DFT (PBEsol) run on L12 AgCu3 (space group Pm-3m), (111) surface, 6.4 Å film finished: work function = 4.9 eV
DFT-LDA run on CaNiSi2 (space group Cmcm), (001) surface, 7.8 Å film finished: work function = 4.3 eV
r2SCAN meta-GGA run on Co3Cu2 (space group R-3m), (10-11) surface, 4.3 Å film finished: work function = 4.5 eV
r²SCAN+SOC run on C40 tantalum disilicide (space group P6₄22), (112̄0) face, 3.2 Å film finished: work function = 4.5 eV; vs measured: TaSi2 (P6222): work function 4.71 eV (298 K)
rev-vdW-DF2 run on YNi₂Ga (space group R3̄m), (112̄0) face, 12.3 Å film finished: work function = 4.3 eV
WC run on Sc₄Pt₂CuZn, (112̄0)-oriented film, about 9 Å thick ({110} on the underlying cubic axes) finished: work function = 3.0 eV
r²SCAN+SOC run on Pd3AuSn (space group C2/c), (001) surface, 9.2 Å film finished: work function = 4.9 eV
r2SCAN meta-GGA run on Ta₄Rh₅In (space group P4/mmm), (110) face, 8.1 Å film finished: work function = 4.5 eV
r2SCAN meta-GGA run on SnBiSe₃ (space group P2₁/m), (010) face, 6.0 Å film finished: work function = 5.0 eV
r2SCAN meta-GGA run on BaCaPt (space group P4/nmm), (100) face, 7.1 Å film finished: work function = 2.6 eV
vdW-DF run on WPt5Cu4 (space group P4/mmm), (110) surface, 5.9 Å film finished: work function = 5.2 eV
DFT-LDA run on Ti₂VSi₂ (space group P4/mbm), (100) face, 6.4 Å film (remark: doubtful) finished: work function = 4.3 eV
r2SCAN meta-GGA run on ordered Ba₀.₅Ca₀.₅As (space group P6̄m2), (112̄0) face, 9.4 Å film (remark: doubtful) finished: work function = 2.6 eV
r²SCAN+D3(BJ) run on NbS2 (space group R-3m), sheet, 1 layer finished: work function = 5.4 eV
r2SCAN meta-GGA run on dicobalt germanide, (100)-oriented film, about 7 Å thick, with Ni for the outermost Co (remark: doubtful) finished: work function = 4.6 eV
DFT (PBEsol) run on Ca₄Mg (space group P4̄2₁c), (110) face, 9.9 Å film finished: work function = 2.7 eV